Ti5W3 [Im-3m] was studied in EAM (force field) (remark: without LO-TO splitting), where its highest zone-center phonon equals 321 cm-1.